Computed values

At the r²SCAN level, tetragonal Pd₃La₂P₄ (P-4m2, No. 115) shows an absorption cross section per unit volume of a small sphere in water from 400 to 700 nm of 12 μm²/μm³ and an absorption cross section per unit volume of a small sphere in water from 700 to 1350 nm of 9.4 μm²/μm³.
At the r²SCAN level, ZrTiFe2 (P4/mmm) shows an absorption cross section per unit volume of a small sphere in water from 400 to 700 nm of 13 μm²/μm³ and an absorption cross section per unit volume of a small sphere in water from 700 to 1350 nm of 6.4 μm²/μm³.
According to r²SCAN, monoclinic VAs₂ (C2/m, No. 12) has an absorption cross section per unit volume of a small sphere in water from 400 to 700 nm of 6.7 μm²/μm³ and an absorption cross section per unit volume of a small sphere in water from 700 to 1350 nm of 2.5 μm²/μm³.
According to r²SCAN, tetragonal RhFeV₂ (P4/mmm, No. 123) has an absorption cross section per unit volume of a small sphere in water from 400 to 700 nm of 12 μm²/μm³ and an absorption cross section per unit volume of a small sphere in water from 700 to 1350 nm of 4.1 μm²/μm³.
At the r²SCAN level, cubic Zn₂PdSc (Fm-3m, No. 225) shows an absorption cross section per unit volume of a small sphere in water from 400 to 700 nm of 25 μm²/μm³ and an absorption cross section per unit volume of a small sphere in water from 700 to 1350 nm of 6.7 μm²/μm³.
At the r2SCAN+U level, cubic Ni₄Cu₃LaO₁₂ (Im-3, No. 204) shows an absorption cross section per unit volume of a small sphere in water from 400 to 700 nm of 20 μm²/μm³ and an absorption cross section per unit volume of a small sphere in water from 700 to 1350 nm of 12 μm²/μm³.
At the r²SCAN level, hexagonal Pt₃Zr₅ (P6₃/mcm, No. 193) shows an absorption cross section per unit volume of a small sphere in water from 400 to 700 nm of 15 μm²/μm³ and an absorption cross section per unit volume of a small sphere in water from 700 to 1350 nm of 5.0 μm²/μm³.
According to r²SCAN, orthorhombic AuCu₃Ge (Cmcm, No. 63) has an absorption cross section per unit volume of a small sphere in water from 400 to 700 nm of 19 μm²/μm³ and an absorption cross section per unit volume of a small sphere in water from 700 to 1350 nm of 3.3 μm²/μm³.
According to r²SCAN, monoclinic AuIrSb₄ (P2₁/c, No. 14) has an absorption cross section per unit volume of a small sphere in water from 400 to 700 nm of 10 μm²/μm³ and an absorption cross section per unit volume of a small sphere in water from 700 to 1350 nm of 2.5 μm²/μm³.
According to r²SCAN, Mn2TaSi (Fm-3m) has an absorption cross section per unit volume of a small sphere in water from 400 to 700 nm of 5.1 μm²/μm³ and an absorption cross section per unit volume of a small sphere in water from 700 to 1350 nm of 1.1 μm²/μm³.
At the r2SCAN+rVV10 level, tetragonal ScYSb₂ (P4/mmm, No. 123) shows an absorption cross section per unit volume of a small sphere in water from 400 to 700 nm of 13 μm²/μm³ and an absorption cross section per unit volume of a small sphere in water from 700 to 1350 nm of 4.5 μm²/μm³.
At the r²SCAN level, tetragonal Ni₄Nb₉Si (I4/mcm, No. 140) shows an absorption cross section per unit volume of a small sphere in water from 400 to 700 nm of 11 μm²/μm³ and an absorption cross section per unit volume of a small sphere in water from 700 to 1350 nm of 3.1 μm²/μm³.
At the r²SCAN level, tetragonal SnPt₉Y₂ (P4/mmm, No. 123) shows an absorption cross section per unit volume of a small sphere in water from 400 to 700 nm of 10 μm²/μm³ and an absorption cross section per unit volume of a small sphere in water from 700 to 1350 nm of 4.2 μm²/μm³.
According to r²SCAN, orthorhombic PtNiCo (Imm2, No. 44) has an absorption cross section per unit volume of a small sphere in water from 400 to 700 nm of 12 μm²/μm³ and an absorption cross section per unit volume of a small sphere in water from 700 to 1350 nm of 3.3 μm²/μm³.
At the r²SCAN level, Ce2PaO6 (P-3m1) shows an absorption cross section per unit volume of a small sphere in water from 400 to 700 nm of 0.43 μm²/μm³ and an absorption cross section per unit volume of a small sphere in water from 700 to 1350 nm of 0.62 μm²/μm³.
According to r²SCAN, TiMnB4 (P6/mmm) has an absorption cross section per unit volume of a small sphere in water from 400 to 700 nm of 16 μm²/μm³ and an absorption cross section per unit volume of a small sphere in water from 700 to 1350 nm of 4.6 μm²/μm³.